Simulation summary

r²SCAN+U run on Fe₃Ba₂NaO₇ (P-42₁m) finished: energy of formation = -2.15 eV/atom
r²SCANh run on Mg3As2 (Ia-3) finished: energy of formation = -0.82 eV/atom; vs lab value: formation enthalpy -421 kJ/mol (cubic)
r²SCAN+U run on NiTl₂GeO₅ (P2/m) finished: energy of formation = -1.00 eV/atom
r²SCAN+rVV10 run on Cs5Ag5ZnAs4 (P2/m) finished: energy of formation = -0.40 eV/atom
HSE06+D3 run on C₆H₂O₂N₄Se₉S₂ (C2) finished: energy of formation = 0.04 eV/atom
r2SCAN meta-GGA run on omega-Zr (P6/mmm), no spin finished: energy of formation = 0.00 eV/atom
r2SCAN meta-GGA run on Sc₃B₄C (C2/m) finished: energy of formation = -0.80 eV/atom
r²SCAN+U run on InMnF₃ (Pm-3m) finished: energy of formation = -2.46 eV/atom
r²SCAN+rVV10 run on LaCu₃O₅C (P2₁/c) finished: energy of formation = -1.67 eV/atom
r2SCAN meta-GGA run on V₃TiLa₂Na₂O₁₂ (R32) finished: energy of formation = -3.00 eV/atom
r²SCAN+rVV10 run on TaIrRuSe₆ (Pnma) finished: energy of formation = -0.63 eV/atom
HSE06 hybrid DFT run on Ga₂LiRbTe₄ (P3₁) finished: energy of formation = -0.75 eV/atom
r2SCAN meta-GGA run on Ti7B3 (Pmn21) finished: energy of formation = -0.53 eV/atom
r2SCAN meta-GGA run on Li₅PS₄Cl₂ (Amm2) finished: energy of formation = -1.40 eV/atom
r²SCAN+U run on MoTiNiO₆ (P-1) finished: energy of formation = -2.16 eV/atom
r2SCAN meta-GGA run on VSrO₃ (R-3m) finished: energy of formation = -3.01 eV/atom